First-principles data

Task: estimate the r²SCAN result for KNaMnH9 [Pnma].
Answer: potassium 3p occupation number per atom 6.0, K 3p-band center vs. VBM (occupied states) -12.05 eV, manganese 3d occupation number per atom 6.3, Mn 3d-band center vs. VBM (occupied states) -1.00 eV, hydrogen 1s occupation number per atom 1.2 and H 1s-band center vs. VBM (occupied states) -2.06 eV

Q: What does r²SCAN give for Y₈S₇ [Fm3̄m]?
A: The yttrium 4d occupation number per atom is 2.2, the sulfur 3p occupation number per atom is 4.6 and the centre of gravity of the occupied S 3p states with respect to the Fermi energy is -5.57 eV.

Q: What does r²SCAN give for VCo2Ir [P4/mmm]?
A: The vanadium 3d occupation number per atom is 3.9, the centre of gravity of the occupied V 3d states with respect to the Fermi energy is -2.76 eV, the cobalt 3d occupation number per atom is 7.8, the centre of gravity of the occupied Co 3d states with respect to the Fermi energy is -2.37 eV, the iridium 5d occupation number per atom is 8.0 and the centre of gravity of the occupied Ir 5d states with respect to the Fermi energy is -3.80 eV.

Q: What does r²SCAN give for TiFeCuGa [F4̄3m]?
A: The gallium 4s occupation number per atom is 1.2, the centre of gravity of the occupied Ga 4s states with respect to the Fermi energy is -7.45 eV, the gallium 4p occupation number per atom is 2.9 and the centre of gravity of the occupied Ga 4p states with respect to the Fermi energy is -3.38 eV.

Task: estimate the r2SCAN+U result for CrTiWO₆ [P4₂nm].
Answer: chromium 3d occupation number per atom 4.0, Cr 3d-band center vs. VBM (occupied states) -2.81 eV, titanium 3d occupation number per atom 1.8, Ti 3d-band center vs. VBM (occupied states) -4.84 eV, tungsten 5d occupation number per atom 3.2 and W 5d-band center vs. VBM (occupied states) -4.81 eV

Q: What does r2SCAN+U give for Pb₂Mn₃(HPO₄)₂(PO₄)₂ [P2₁/c]?
A: The hydrogen 1s occupation number per atom is 0.4, the H 1s-band center vs. VBM (occupied states) is -9.15 eV, the phosphorus 3p occupation number per atom is 1.1, the P 3p-band center vs. VBM (occupied states) is -6.20 eV, the oxygen 2p occupation number per atom is 5.1 and the O 2p-band center vs. VBM (occupied states) is -4.05 eV.

Q: What does r²SCAN give for LiScW₂O₈ [C2/c]?
A: The scandium 3d occupation number per atom is 1.1, the Sc 3d-band center vs. VBM (occupied states) is -2.78 eV, the tungsten 5d occupation number per atom is 3.0, the W 5d-band center vs. VBM (occupied states) is -3.95 eV, the oxygen 2p occupation number per atom is 4.9 and the O 2p-band center vs. VBM (occupied states) is -2.19 eV.

Q: What does r²SCAN give for La₂Cu₂O₂TeS [P4mm]?
A: The lanthanum 5d occupation number per atom is 1.3, the La 5d-band center vs. VBM (occupied states) is -4.20 eV, the lanthanum 4f occupation number per atom is 0.2, the La 4f-band center vs. VBM (occupied states) is -3.21 eV, the copper 3d occupation number per atom is 9.8 and the Cu 3d-band center vs. VBM (occupied states) is -2.38 eV.

Q: What does r2SCAN+rVV10 give for RbGeCl₃ [P2₁/m]?
A: The rubidium 4p occupation number per atom is 6.0, the Rb 4p-band center vs. VBM (occupied states) is -9.16 eV, the germanium 4s occupation number per atom is 1.8, the Ge 4s-band center vs. VBM (occupied states) is -5.29 eV, the germanium 4p occupation number per atom is 1.8 and the chlorine 3p occupation number per atom is 5.5.

Task: estimate the r2SCAN+rVV10 result for Mo₂Sb₂O₁₁ [R3̄m].
Answer: oxygen 2p occupation number per atom 4.9 and O 2p-band center vs. VBM (occupied states) -2.50 eV

Task: estimate the r2SCAN+rVV10 result for C₂₈H₂₀CoN₈O₁₂ [C2].
Answer: cobalt 3d occupation number per atom 7.2, Co 3d-band center vs. VBM (occupied states) -1.80 eV, carbon 2p occupation number per atom 2.6, C 2p-band center vs. VBM (occupied states) -6.09 eV, oxygen 2p occupation number per atom 4.4 and O 2p-band center vs. VBM (occupied states) -4.74 eV

Task: estimate the r2SCAN+rVV10 result for (NO2)2(S3O10) [Cc].
Answer: nitrogen 2p occupation number per atom 2.2, N 2p-band center vs. VBM (occupied states) -11.10 eV, sulfur 3p occupation number per atom 1.4, S 3p-band center vs. VBM (occupied states) -6.23 eV, oxygen 2p occupation number per atom 4.5 and O 2p-band center vs. VBM (occupied states) -3.82 eV